DFT results

At the DFT (PBE) level, Mn5Ge2Si (Pbam, no. 55) shows a length of lattice vector a of 5.151 Å, a b-axis lattice constant of 10.15 Å and a unit cell dimension c of 3.797 Å.

According to DFT (PBEsol), CdCoO3 (P4/mmm, no. 123) (at 2 GPa) has a length of lattice vector a of 3.599 Å, a unit cell dimension c of 3.907 Å, a crystal density of 7.196 g cm⁻³, an average distance from each atom to its closest neighbor of 1.980 Å, a min. Co–1NN distance of 1.800 Å and a longest center-to-vertex distance in the Co coordination polyhedron of 1.953 Å.

According to DFT (PBEsol), Ni10Zn3Si3 (Amm2, no. 38) (+1.5% biaxial strain in the (010) plane) has a length of lattice vector a of 7.475 Å, a b-axis lattice constant of 6.219 Å, a unit cell dimension c of 7.575 Å, a crystal density of 8.180 g cm⁻³, an average distance from each atom to its closest neighbor of 2.350 Å and a min. Ni–1NN distance of 2.282 Å.

At the PBE+U level, Gd2Rh15Ga2C3 (R-3m) shows a length of lattice vector a of 9.177 Å and a unit cell dimension c of 13.60 Å.